Simulation summary

* O-atom loss on electron ionization of gaseous WOI$_{2}$ (products: WI$_{2}$⁺ + O + 2 e⁻): ωB97M-V//ωB97X-D3(BJ) (remark: not checked against measurements) thermochemical threshold energy at 0 K 15.38 eV
* formation of O$_{2}$* and O* from O$_{3}$* on the Ru(0001) slab with Cp preadsorbed at a surface density of 1.3 nm⁻², 1.59 nm² surface supercell: RPBE//rev-vdW-DF2 (remark: no saddle, as the path falls straight to the products; a reactant or product has no intact minimum; further bonds break past the saddle) energy of the proposed path's top relative to the gas-phase reactant -2.53 eV
* ferroelectric orthorhombic ZrO$_{2}$, Ni interstitial (Ni$_{\mathrm{i}}$), Δμ$_{i}$ = 0 for all elements, relative to the elemental phases: HSE (remark: a lower state may be missing; a hybrid suits this metal reservoir poorly; not checked against measurements) formation energy with Fermi level at valence band top (charge 0) 3.56 eV, formation energy with Fermi level at valence band top (charge -2) 13.01 eV
* gaseous Mo(CH3O)(OH)Br2: ωB97M-V//ωB97X-D3(BJ) (remark: the singlet is spin-contaminated, so the true gap may be twice this) energy of the singlet relative to the triplet 35.5 kJ/mol
* aqueous reaction Si(OH)3-NHSi(OH)3 + HF + H3O⁺ (Si–N cleavage, silicon nitride cluster model), with 3 extra water molecules treated explicitly, 1 mol L⁻¹ preassembled etchant, via an associative pathway: LC-ωPBE-D3(BJ)/SMD//B3LYP-D4 (remark: this method missed its lab check; the change with temperature is unreliable; ωB97M-V's Si-N barriers are far below those from measured etch rates) log10 of the Eyring rate per bond in s⁻¹ (80 °C, 1 mol/L of preassociated etchant) 7.6
* H$_{2}$O on the unhydrogenated diamond(100) (2×1) surface with symmetric C–C dimers, non-dissociative adsorption, θ = 0.99 nm⁻²: r2SCAN+rVV10 (remark: a lower magnetic state wasn't used; at best metastable, as a reacted form is lower in r2SCAN+rVV10) deformation energy of the surface 0.00 eV, deformation energy of the adsorbate 0.01 eV, interaction energy of the deformed adsorbate and surface -0.29 eV, nonlocal dispersion term of the adsorption energy -0.12 eV, zero-point energy change on adsorption 0.03 eV, highest harmonic wavenumber of the adsorbate 3882 cm-1
* TiSi2 (space group Fddd), S migration by the interstitial mechanism, at rest S takes a site of Si and pushes that atom out, with a the shortest axis and c the longest, in the fastest direction, along [001], under 1 bar each of H2S and H2, as if the solution stayed dilute and no compound formed: RPBE + harmonic transition-state theory on rescaled r2SCAN geometries and vibrations (remark: not checked against measurements) log10 of the permeability in atoms/(m s) (100 °C) -32.1, log10 of the permeability in atoms/(m s) (400 °C) -8.9, log10 of the permeability in atoms/(m s) (800 °C) 2.0
* an isolated pair of neutral Ne and Mg atoms, lowest electronic state found, relative to the separate atoms: scalar-relativistic LDA (remark: not checked against measurements) interaction energy (0.8 Å apart) 88.12 eV, interaction energy (0.9 Å apart) 53.13 eV, interaction energy (1 Å apart) 31.73 eV, interaction energy (1.1 Å apart) 19.05 eV, interaction energy (1.2 Å apart) 11.57 eV, interaction energy (1.3 Å apart) 7.147 eV
* amorphous InGaZnO4, O atom (neighbours Ga at 1.83 Å (which has 4 O), Ga at 1.90 Å (3 O), Zn at 1.93 Å (4 O); 3.5 Å from the defect) at an O vacancy holding one H (charge -1; as H on metal; the missing O was bonded to 2 Ga and 1 Zn; nearest metals Zn at 1.6 Å, Ga at 1.8 Å, Ga at 1.9 Å, Zn at 3.2 Å and In at 3.3 Å): LAK ΔSCF on r2SCAN geometries (remark: not checked against measurements; a learned potential made the glass; it may ionize in a larger cell; metals trap two of the electrons, and in HSE06 such forms are almost never as stable as charge +1; without the cell's charged background, about 0.2 eV higher per unit of positive charge) core-level O 1s binding-energy shift (relative to its element's mean in the defect-free film) -0.23 eV
* P21/c monoclinic phase of Hf$_{0.5}$Zr$_{0.5}$O$_{2}$ with Al dopants at 6.25% of cation sites and charge-neutralizing O vacancies at 1.56% of sites, film constrained in plane to the (111) net of the polar phase, biaxially strained by +3%, own lowest-energy orientation, alloy modeled by one Hf$_{15}$Zr$_{15}$Al$_{2}$O$_{63}$ SQS: r2SCAN+rVV10 mean Bader charge of Al 2.59 e, mean Bader charge of Hf 2.72 e, mean Bader charge of Zr 2.68 e, mean Bader charge of O -1.37 e
* 8-formula-unit anatase TiO$_{2}$ supercell with 1 Hf substituted for Ti, (001) film, 0% epitaxial strain, P-42m phase, ideal anatase axes, a ≤ b: GGA-PBEsol (remark: not checked against measurements) lattice constant a 3.795 Å, lattice constant b 3.795 Å, lattice constant c 9.704 Å, volume per formula unit 34.93 Å³
* elementary step CHCHCCH* → CHCHC* + CH* on θ-CuAl$_{2}$(001) with Al termination: optB88-vdW//rev-vdW-DF2 (remark: not checked against measurements) reaction energy (each species adsorbed separately) -0.50 eV